Calculated properties

| compound | symmetry | theory | result |
|---|---|---|---|
| BaTaS3 | Pnma | r²SCAN | N(E_F) with SOC 0.31 per eV per atom |
| Ca2GaBi2 | Cmc2_1 | r²SCAN+rVV10 | N(E_F) with SOC 0.14 per eV per atom |
| Ta6NbW2 | C2/m | r²SCAN | N(E_F) with SOC 0.99 per eV per atom; E_coh (SOC) 7.45 eV per atom |
| SrPd3AuIn | P-6m2 | r²SCAN | N(E_F) with SOC 0.35 per eV per atom |
| Ba3NpNb2O9 | P-3m1 | r²SCAN | N(E_F) with SOC 0.37 per eV per atom |
| IrZn6 | Cmmm | r²SCAN | N(E_F) with SOC 0.29 per eV per atom; E_coh (SOC) 2.36 eV per atom |
| SrHf4Se8 | R-3m | r²SCAN+rVV10 | N(E_F) with SOC 0.32 per eV per atom |
| TaFe2B4 | Immm | r²SCAN | N(E_F) with SOC 0.31 per eV per atom; E_coh (SOC) 6.37 eV per atom |